Simulation summary

At the r2SCAN+rVV10 level, Im-3m Nb(110) on Pmc21 ScAlN2(010) [wurtzite (10-10)], fit 4 (remark: this method failed a lab check: work of separation) shows a separation work of 2.44 J m-2. According to r2SCAN+rVV10, I41/amd Zr9S2(001) on Fm-3m La(100) has a separation work of 2.31 J m-2, a shortest interfacial contact distance of 2.89 Å and a contact potential difference of 0.844 eV. At the r2SCAN+rVV10 level, cubic AuZn(100) deposited on orthorhombic Si$_2$CN$_4$(100) (remark: this method failed a lab check: work of separation) shows a separation work of 1.39 J m-2. At the r2SCAN+rVV10 level, hexagonal LiO(0001) deposited on γ-KNO$_3$(11-20) shows a separation work of 0.577 J m-2, a shortest interfacial contact distance of 1.95 Å and an interface dipole potential of -0.802 eV. According to r2SCAN+rVV10, cubic Mg$_2$Ge(111) deposited on cubic Ge(111) has a separation work of 1.18 J m-2, a shortest interfacial contact distance of 2.64 Å and an interface dipole potential of -1.75 eV. At the r2SCAN+rVV10 level, monoclinic ZrO$_2$(111) deposited on α-Ge$_3$N$_4$(10-10) shows a separation work of 1.55 J m-2, a shortest interfacial contact distance of 1.75 Å and an interface dipole potential of -0.583 eV. According to r2SCAN+rVV10, cubic ScAs(100) deposited on bct In(101) has a separation work of 0.886 J m-2, a shortest interfacial contact distance of 2.80 Å and a contact potential difference of 0.302 eV. At the r2SCAN+rVV10 level, Fddd TiSi2(111) on P42/mnm SnO2(100), fit 2 (remark: this method failed a lab check: work of separation) shows a separation work of 2.37 J m-2. According to r2SCAN+rVV10, monoclinic Lu$_2$WO$_6$(101) deposited on rhombohedral Al$_2$O$_3$(01-12) has a separation work of 2.62 J m-2, a shortest interfacial contact distance of 1.74 Å and an interface dipole potential of 0.175 eV. According to r2SCAN+rVV10, cubic CdSe(110) deposited on tetragonal Ba$_2$OTe(001) has a separation work of 0.353 J m-2, a shortest interfacial contact distance of 2.91 Å and an interface dipole potential of 1.52 eV. According to r2SCAN+rVV10, P-3m1 Ba3MgNb2O9(10-12) on F-43m InP(100), fit 2 has a separation work of 0.944 J m-2, a shortest interfacial contact distance of 2.23 Å and an interface dipole potential of -1.05 eV. According to r2SCAN+rVV10, face-centered cubic Au(111) deposited on orthorhombic Pd$_3$S(111) has a separation work of 2.60 J m-2, a shortest interfacial contact distance of 2.60 Å and a contact potential difference of 0.392 eV.